Calculated properties

## NaCdSb [F-43m]
r2SCAN results
formation energy: -0.41 eV/atom

## LiPSe2 [Pm]
r2SCAN results
volume: 20.8 Å³/atom

## CsYSCl2 [P4/mmm]
the Bethe-Salpeter equation (on r²SCAN's bands) results
binding energy of the lowest singlet exciton by the Bethe-Salpeter equation: 0.479 eV
height of the lowest singlet exciton above the lowest triplet: 153.3 meV

## Na6CdO4 [P63mc]
G0W0 with spin-orbit coupling results
calculated band gap: 3.54 eV

## NaBiO2 [C2/c]
HSE06 results
calculated band gap: 1.88 eV

## hexagonal LiBaP [#194]
r²SCAN+rVV10 results
density: 3.82 g/cm³
energy above competing phases: -41 meV/atom
cohesive energy: 3.58 eV/atom

## monoclinic Sr$_3$As$_{11}$P$_3$ [#4]
r²SCAN+rVV10 results
lowest optical vibration at Γ: 31 cm⁻¹
highest vibration at Γ, with the longitudinal shift: 359 cm⁻¹

## 3R-ZrCl2 [R3m], temperature: 600, carriers: holes, doping: 20
strained cells' stresses (r²SCAN+rVV10) results
longitudinal modulus, as AMSET was given it: 74 GPa

## monoclinic bismuth triiodide (BiI$_3$) [#12]
r²SCAN+rVV10 results
density: 5.65 g/cm³
energy above competing phases: 39 meV/atom
cohesive energy: 2.20 eV/atom
measured: BiI3 (R-3): density 5.78 g/cm³, cohesive energy 1.62 eV per atom (heats of formation)

## monoclinic LiBeBr$_3$ [#12]
r2SCAN results
electronic permittivity: 3.31

## rhombohedral SnCl$_3$ [#146]
r²SCAN+rVV10 results
highest vibration at the zone centre, without the longitudinal shift: 315 cm⁻¹
scattering efficiency of the strongest Raman line between 150 and 450 cm⁻¹: 264.4 10⁻⁹ per cm and steradian
scattering efficiency of all the Raman lines between 150 and 450 cm⁻¹, longitudinal ones aside: 752.9 10⁻⁹ per cm and steradian
share of the strongest Raman line between 150 and 450 cm⁻¹ in the area of all above 50 cm⁻¹, longitudinal ones aside: 24 %

## tetragonal Ba$_2$UO$_2$Br$_2$F$_4$ [#139], gap: HSE06, wavelength: 318, thickness: 500
r²SCAN with independent particles and HSE06's gap, where absorption reaches 1 per μm results
photon energy at which absorption reaches 1 per μm: 3.83 eV